Computed values

BTeF (space group #160) | LDA | C13 7.82 GPa | C33 33.91 GPa | C44 8.72 GPa | Poisson's ratio from the Hill-averaged bulk and shear moduli 0.218
Sc2Zr2FeRuCo2 (space group I4mm) | r²SCAN-L | V/N 15.9 Å³/atom
gallium antimonide, +2% biaxial (001) strain at constant perpendicular cell length | PBEsol | total energy per atom referenced to zero strain 7.768 meV atom⁻¹ | ⟨σ∥⟩ (tension positive) 2.117 GPa
intermetallic MgLa3Y2 (space group #123), uniaxial [110] strain of +0.75% | PBEsol | a-axis length 3.665 Å | cell parameter along the c axis 14.29 Å | density 5.355 g/cm^3 | ⟨dNN⟩ 3.476 Å | shortest Mg–neighbor distance in the first coordination shell 3.398 Å | longest Mg bond length in the first coordination shell 3.665 Å
NaLiTiTeO6 (space group #146) | MACE-MPA-0 (machine-learned potential) | heat of formation -2.13 eV/atom
In2Al4AsSb5 (space group #156) | PBEsol | V/N 29.8 Å³/atom
AgCuHgGeSe4 (space group #82), (100)-plane biaxial strain: +1% | HISS | computed direct gap Eg,dir 0.900 eV | total energy per atom referenced to zero strain 1.099 meV atom⁻¹ | ⟨σ∥⟩ (tension positive) 0.672 GPa
VNi2Al (space group Fm-3m) | r2SCAN | near-Fermi-level density of states (DOS, window half-width ≈ 0.2 eV) 0.830 states/eV per atom | average electron speed at the Fermi level 2.567 10⁵ m/s
intermetallic Cr3Cu2 (space group #139), under 4 GPa pressure | r²SCAN+rVV10 (remark: doubtful) | near-Fermi-level density of states (DOS, window half-width ≈ 0.2 eV) 0.416 states/eV per atom | spin polarization ratio near the Fermi energy 26.98 % | maximum atom-resolved spin moment 2.808 μ_B
Cu3Au-type Pt3Cd | HISS+SOC (remark: doubtful) | average electron speed at the Fermi level 4.777 10⁵ m/s
Ga6As5Sb (space group #115) | r2SCAN | V/N 23.7 Å³/atom
spinel zinc gallate (space group #227) | MN15-L | computed direct gap Eg,dir 3.334 eV
cadmium tin arsenide (CdSn2As2) (space group #166) | r2SCAN | heat of formation -0.09 eV/atom
NiSi2 (space group Fm-3m) | r2SCAN | electron-phonon resistivity at 300 K 11.5 μΩ cm [experiment: resistivity = 50 μΩ cm]
γ-Nb4N3 (space group I4/mmm) | SG4 | V/N 11.6 Å³/atom
cadmium zinc telluride (CdZn2Te3) (space group #8) | r2SCAN | orientationally averaged electronic relative permittivity εr,∞ 7.784 | mean long-wavelength refractive index 2.790